{"compound": "Th₄N₅H", "space_group": "P2/m", "method": "r²SCAN", "energy of formation [eV/atom]": -1.71}
{"compound": "magnesium beryllium telluride MgBe₄Te₅", "space_group": "Cmc2₁", "method": "r²SCAN+rVV10", "energy of formation [eV/atom]": -0.54}
{"compound": "Mg23OsMo8O48", "space_group": "P1", "method": "HSE06", "energy of formation [eV/atom]": -2.38}
{"compound": "Mg4Se3S", "space_group": "Pm-3m", "method": "r²SCAN", "energy of formation [eV/atom]": -1.50}
{"compound": "LiCu₁₅InB₁₅S₃₂", "space_group": "P1", "method": "B3LYP", "energy of formation [eV/atom]": -0.46}
{"compound": "Ca2Ru2Al2B", "space_group": "I4/mmm", "method": "r²SCAN", "energy of formation [eV/atom]": -0.49}
{"compound": "uranium hafnium phosphide U₄Hf₅P₁₀", "space_group": "P1̄", "method": "r²SCAN", "energy of formation [eV/atom]": -1.33}
{"compound": "SrNdGaO4", "space_group": "P21/c", "method": "r²SCAN", "energy of formation [eV/atom]": -2.96}
{"compound": "CsCu₃Sc₁₂Ge₃Te₁₂", "space_group": "P6̄2m", "method": "r²SCAN", "energy of formation [eV/atom]": -1.21}
{"compound": "Mg₃SiTe", "space_group": "R3̄m", "method": "r²SCAN+rVV10", "energy of formation [eV/atom]": -0.49}
{"compound": "lead indium tin sulfide PbIn₃₂Sn₈S₃₁", "space_group": "R3", "method": "HSEsol", "energy of formation [eV/atom]": -0.56}
{"compound": "Zr₈Si₂C₇", "space_group": "P3̄m1", "method": "r²SCAN", "energy of formation [eV/atom]": -0.91}